At the HSE06 hybrid DFT level, Cs2KMoI6 (Fm-3m) shows a density of 4.100 g/cm³, a mean distance to the nearest neighbour of 3.175 Å, a lattice constant a of 12.35 Å and a mean distance from the I site to its first shell of neighbours of 2.804 Å. According to r2SCAN meta-GGA, TiMo2NbC2 (Pm) has a density of 7.636 g/cm³, a mean distance to the nearest neighbour of 2.104 Å, a lattice constant a of 4.772 Å, a lattice constant b of 3.076 Å, a lattice constant c of 5.285 Å and a β of the conventional cell of 90.69 °.